1. W2Nb (Cmmm, no. 65), same cell size and shape as W2Re: r²SCAN DOS near EF (about ±0.2 eV) 0.403 states/eV per atom
2. Pd2Cu2InSn (I4mm): HSE DOS near EF (about ±0.2 eV) 0.292 states/eV per atom
3. Hf2ZrVN4 (P3m1), on the lattice of Hf2ZrTaN4: WC DOS near EF (about ±0.2 eV) 0.506 states/eV per atom
4. Ba2SrRuSe6 (I4/m, no. 87): PBEsol+SOC DOS near EF (about ±0.2 eV) 0.630 states/eV per atom, maximum atom-resolved spin moment 0.459 μB, maximum absolute local orbital moment 0.125 μB
5. BaRh2Sn (R-3m): HSE12s DOS near EF (about ±0.2 eV) 0.328 states/eV per atom, average vF 6.598 10⁵ m/s
6. Ba2As (Fm-3m, no. 225): HISS+SOC DOS near EF (about ±0.2 eV) 0.483 states/eV per atom, average vF 5.026 10⁵ m/s
7. CaHfCu2 (P4/mmm): r2SCAN+rVV10 DOS near EF (about ±0.2 eV) 0.675 states/eV per atom, average vF 3.786 10⁵ m/s
8. MgYAlSn2 (P3m1, no. 156), same cell size and shape as MgYAlGe2: HSE03 DOS near EF (about ±0.2 eV) 0.159 states/eV per atom
9. HfZrAu2 (Pmmm, no. 47): PBEsol+SOC DOS near EF (about ±0.2 eV) 1.009 states/eV per atom, average vF 4.643 10⁵ m/s
10. BaCuP (P63/mmc, no. 194): PBEsol+D3(BJ) DOS near EF (about ±0.2 eV) 0.195 states/eV per atom
11. Au2NiGa (P4/mmm, no. 123): N12-SX DOS near EF (about ±0.2 eV) 0.339 states/eV per atom, average vF 7.570 10⁵ m/s
12. VCo3Al2 (P4/mmm), +1.2% uniaxial strain along [001]: r²SCAN DOS near EF (about ±0.2 eV) 0.554 states/eV per atom, spin polarisation near the Fermi level 74.85 %, maximum atom-resolved spin moment 1.066 μB, E(ε) − E(0) 0.579 meV per atom, applied uniaxial stress (σ > 0 for tension) 1.558 GPa